Calculated properties

## orthorhombic Cu₈SbAs₃ (space group Amm2, no. 38), ε_biax = -1% in the (010) plane
r²SCAN results
cell volume per atom: 14.4 Å³ per atom

## tetragonal ZrGeO₄ (space group P4/nbm, no. 125)
PBE+U+D3(BJ)-ATM results
conduction-band effective mass: 1.08 mₑ

## tetragonal RuRhAl₂ (space group P4/mmm, no. 123)
r²SCAN results
remark: doubtful: it includes the strain energy of another functional's geometry
E_f: -1.00 eV per atom

## orthorhombic Ag₅CuSn₂ (space group Pmm2, no. 25), -4.5% axial strain along [100] at fixed cross-section
MACE-MPA-0 (machine-learned potential) results
E_strain: 14.09 meV per atom
axial stress under uniaxial loading (tensile positive): -5.992 GPa

## SnZnSe2, sheet
GGA-PBEsol results
harmonic average of the effective mass of holes over crystal directions: 0.769 mₑ

## tetragonal BaCaTi₂O₆ (space group P4/mmm, no. 123)
PET-MAD-S 1.6 (machine-learned potential) results
cell volume per atom: 12.1 Å³ per atom

## tetragonal Fe₉PtPd₂ (space group P4/mmm, no. 123), ε_biax = -0.5% in the (001) plane
GGA-PBEsol results
a: 3.666 angstrom
cell length c: 11.15 angstrom
volumetric mass density: 10.09 g cm⁻³
average nearest-neighbor distance: 2.592 angstrom
shortest center-to-vertex distance in the Fe coordination polyhedron: 2.592 angstrom
largest Fe–ligand distance in the first coordination shell: 2.615 angstrom

## tetragonal LaFeSi (space group P4/nmm, no. 129), [110] axis strained uniaxially by -0.5%
GGA-PBE results
cell volume per atom: 20.3 Å³ per atom